Task: estimate the DFT-LDA result for the cobalt selenide CoSe (P6_3/mmc) (uniaxial strain ∥ [0001]: -2.4%).
Answer: DOS within ~0.2 eV of E_F 0.909 states/eV per atom

Q: What does optB88-vdW give for the gallium aluminum phosphide Ga2AlP3 (P6_3mc)?
A: The average electron effective mass is 0.32 m0.

Task: estimate the DFT-LDA result for the titanium platinum selenide TiPtSe4 (P2/m) (remark: doubtful).
Answer: DOS within ~0.2 eV of E_F 0.307 states/eV per atom

Task: estimate the DFT (PBE) result for SnSi2O6 (C2) ((010) biaxial strain, ε = -2.4%).
Answer: lattice parameter a 9.131 Å, lattice parameter b 5.002 Å, c 5.623 Å, ρ 3.503 g/cc, average nearest-neighbor distance 1.674 Å and minimum first-shell distance around Si 1.635 Å

Task: estimate the DFT (PBEsol) result for kesterite Cu2ZnSiTe4.
Answer: ρ 5.850 g/cc, average nearest-neighbor distance 2.546 Å, lattice parameter a 5.934 Å, c 11.79 Å and mean distance between the tellurium site and the 4 closest atoms 2.564 Å
Experiment gives Cu2ZnSiTe4 (stannite, I-42m) a density of 5.77 g/cm³ (300 K, X-ray).

Q: What does vdW-DF2 give for Sc8P3I3 (C2/m) (uniaxially strained by -1.5% along [001], zero transverse strain)?
A: The DOS within ~0.4 eV of E_F is 0.828 states/eV per atom.

Q: What does MACE-MPA-0 (machine-learned potential) give for Cs5AuSb2 (R-3m)?
A: The V/N is 46 A^3/atom.

Q: What does r2SCAN meta-GGA give for SnTaSeTe3 (P3m1) (remark: doubtful: it includes the strain energy of another functional's geometry)?
A: The enthalpy of formation is -0.2 eV atom⁻¹.

Q: What does DFT (PBE) give for a sheet of Hf2N2FBr?
A: The average nearest-neighbor distance is 2.297 Å, the vertical height h between the lowest and highest atoms is 5.850 Å, the lattice parameter a is 3.591 Å and the mean distance between the fluorine site and the 6 closest atoms is 2.544 Å.

Task: estimate the PET-OMat-S (machine-learned potential) result for intermetallic CuCoNi2 (P-6m2).
Answer: V/N 11 A^3/atom

Q: What does DFT-LDA give for intermetallic Pt3NiAl4 (R3) ((0001) biaxial strain, ε = -0.5%)?
A: The V/N is 14 A^3/atom.

Task: estimate the LDA (VWN) result for the tin lead germanide SnPbGe2 (P-4m2).
Answer: theoretical bandgap energy 0.0 eV